Al4Sb3As (space group P-43m), Br on As's site, an ordered alloy by G₀W₀@r2SCAN + r2SCAN+rVV10 relaxation energies (remark: spin-orbit coupling matters here, and is left out; not converged with the cell's size; not checked against measurements) → charge-state transition level (2+/+) referenced to the VBM 1.21 eV
theta-alumina (space group C2/m), Si_Al–N_O pair, energetically preferred configuration in each charge state by r2SCAN (remark: its two charges lie on unlike sites or axes; not checked against measurements) → charge-state transition level (+/0) referenced to the VBM 0.92 eV, linear pressure coefficient of ε(+1/0) − E_VBM -5 meV/GPa, pressure coefficient of the depth of the (+1/0) charge transition level below the conduction band edge 50 meV/GPa
an extra Ni atom in amorphous Zr2Al2O7, mean over cells' lowest sites by r2SCAN (remark: not checked against measurements; a learned potential made the glass) → charge-state transition level (3+/2+) referenced to the VBM 0.51 eV, charge-state transition level (2+/+) referenced to the VBM 2.39 eV
bixbyite In2O3 (space group Ia-3), N on O's site, net spin 1 μB at charge 0 and 0 μB at charge -1 by DD-r2SCAN → charge-state transition level (0/-) referenced to the VBM 2.54 eV, charge-state transition level (0/-) under the CBM 0.98 eV
Fe_Hf in free-standing monolayer 1T-HfSe2 by r2SCAN+rVV10 with spin–orbit coupling (remark: such values missed their lab check) → charge-state transition level (-/2-) referenced to the VBM 0.94 eV, charge-state transition level (-/2-) under the CBM -0.16 eV, defect level ε(-1/-2) with respect to the vacuum level -4.77 eV
Co on Zr's site in free-standing monolayer 1T-ZrS2 by HSE06 (remark: the defect holds the carrier little better than the perfect sheet does; such values missed their lab check) → charge-state transition level (2+/+) referenced to the VBM -0.16 eV, charge-state transition level (2+/+) under the CBM 2.21 eV, defect level ε(+2/+1) with respect to the vacuum level -7.27 eV
zinc-blende ZnSe (space group F-43m), vacancy of Zn, in its lowest form at each charge by HSEsol (remark: not checked against measurements) → charge-state transition level (-/2-) referenced to the VBM 0.63 eV, linear pressure coefficient of ε(-1/-2) − E_VBM -4 meV/GPa, pressure coefficient of the depth of the (-1/-2) charge transition level below the conduction band edge 71 meV/GPa
low quartz (silica), P_Si–Mg_Si pair, total spin moment of 1 μB in the +2 charge state and 0 μB in the +1 charge state by HISS (remark: it has rearranged away from the named sites; this method missed its lab check) → charge-state transition level (2+/+) referenced to the VBM 1.28 eV, charge-state transition level (2+/+) under the CBM 7.70 eV
ordered In0.25Al0.75P (space group P-43m), point defect Ni_Al, ordered alloy by DD-RSH-CAM (remark: less sure for a partly filled d or f shell; a charge may not be stable; this method missed its lab check) → charge-state transition level (+/0) referenced to the VBM 0.04 eV, charge-state transition level (+/0) under the CBM 2.50 eV
ZB gallium arsenide, H_i–O_As pair, total spin moment of 0 μB in the +2 charge state and 1 μB in the +1 charge state by HISS (remark: one charge is never the lowest (negative U); this method missed its lab check) → charge-state transition level (2+/+) referenced to the VBM 0.75 eV, charge-state transition level (2+/+) under the CBM 0.97 eV
ferroelectric LiNbO3 (space group R3c), K on Nb's site by HSE06 (remark: the host's gap is unsure) → charge-state transition level (4+/2+) referenced to the VBM 1.47 eV, charge-state transition level (4+/2+) under the CBM 3.66 eV, charge-state transition level (2+/0) referenced to the VBM 1.85 eV, charge-state transition level (2+/0) under the CBM 3.28 eV, charge-state transition level (0/2-) referenced to the VBM 2.10 eV, charge-state transition level (0/2-) under the CBM 3.03 eV
Pt adatom defect on a suspended 1T-ZrSe2 monolayer by HSE06 (remark: depends on the cell's size; such values missed their lab check) → charge-state transition level (2+/0) referenced to the VBM -0.12 eV, charge-state transition level (2+/0) under the CBM 1.32 eV, defect level ε(+2/0) with respect to the vacuum level -6.29 eV, charge-state transition level (-/2-) referenced to the VBM 1.52 eV, charge-state transition level (-/2-) under the CBM -0.31 eV, defect level ε(-1/-2) with respect to the vacuum level -4.66 eV
ordered Ga0.5Al0.5Sb (space group P-4m2), point defect O_Sb, ordered alloy by HSE06 (remark: spin-orbit coupling matters here, and is left out; this method missed its lab check) → charge-state transition level (+/-) referenced to the VBM 0.63 eV, charge-state transition level (+/-) under the CBM 0.47 eV
wurtzite gallium nitride (space group P6_3mc), Be_i–Mn_Ga pair, energetically preferred configuration in each charge state by HSE06 (remark: not checked against measurements) → charge-state transition level (2+/+) referenced to the VBM 0.75 eV, linear pressure coefficient of ε(+2/+1) − E_VBM 2 meV/GPa, pressure coefficient of the depth of the (+2/+1) charge transition level below the conduction band edge 36 meV/GPa
single Sn interstitial in H-free a-SiOC containing 9% C, averaged over cells with only the lowest-energy site of each counted by HSE06 on r2SCAN geometries (remark: not checked against measurements; the glass is a bond-switching model) → charge-state transition level (2+/0) referenced to the VBM 2.65 eV
C-type yttrium oxide, point defect Cl_O, total spin moment of 1 μB in the 0 charge state and 2 μB in the -1 charge state by r2SCAN (remark: this method missed its lab check) → charge-state transition level (0/-) referenced to the VBM 4.37 eV, charge-state transition level (0/-) under the CBM 0.30 eV